Computed values

η-Cu2In (space group #194)
functional: r2SCAN
interband ε2 (0.5 eV): 9.5
interband ε2 (0.75 eV): 6.9
interband ε2 (1 eV): 13
interband ε2 (1.25 eV): 17
interband ε2 (1.5 eV): 21
interband ε2 (2 eV): 35

Rb3Cd4F12 (space group #229)
functional: r2SCAN
interband ε2 (0.5 eV): 0.88
interband ε2 (0.75 eV): 0.23
interband ε2 (1 eV): 0.09
interband ε2 (1.25 eV): 0.26
interband ε2 (1.5 eV): 0.14
interband ε2 (2 eV): 0.04

HfCo4Zn (space group F-43m)
functional: r2SCAN
interband ε2 (3 eV): 16
interband ε2 (5 eV): 10

Ca2Lu2Sn2O (space group #139)
functional: r2SCAN
interband ε2 (0.5 eV): 16
interband ε2 (0.75 eV): 12
interband ε2 (1 eV): 11
interband ε2 (1.25 eV): 11
interband ε2 (1.5 eV): 12
interband ε2 (2 eV): 10